{"formula": "wolframite-type ScNbO4", "sg": "P2/c", "xc": "DFT-r2SCAN", "heat of formation [eV atom⁻¹]": -3.41}
{"formula": "TaHfVN3", "sg": "P-6", "xc": "DFT-HSE06", "remark": "doubtful: it includes the strain energy of another functional's geometry", "heat of formation [eV atom⁻¹]": -1.17}
{"formula": "CdSe", "sg": "P4₂/mnm", "xc": "optB88-vdW", "remark": "without LO-TO splitting", "highest Γ-point phonon frequency [1/cm]": 188}
{"formula": "CdHfN₂", "sg": "R3̄m", "xc": "DFT (LDA)", "volume [Å³ per atom]": 12.2}